Simulation summary

Q: What does LDA give for a neutral Mo vacancy in Mo2CrN3 in P-6m2 (24-atom cell, from the pure elements) (remark: doubtful: it includes the strain energy of another functional's geometry)?
A: The formation energy is 1.05 eV.